| Compound | Symmetry | Theory | Remark | Result |
|---|---|---|---|---|
| monoclinic ZnIn<sub>5</sub>Te<sub>8</sub> | No. 5 | r2SCAN+rVV10 | metallic, and in good metals electrons carry most of the heat | Pugh's ductility index (B/G) 2.75; longitudinal acoustic velocity 2.42 km s⁻¹; transverse speed of sound 1.20 km s⁻¹; average elastic wave velocity v<sub>m</sub> 1.34 km s⁻¹; Debye temperature 122 K; κ<sub>ph</sub>,min 0.25 W/mK |
| Ca2Rh4Ga3Sn | P-4m2 | r²SCAN | - | distance between the nearest rhodium and gallium atoms 2.46 Å; distance between the nearest rhodium and tin atoms 2.57 Å; distance between the nearest calcium and rhodium atoms 3.16 Å |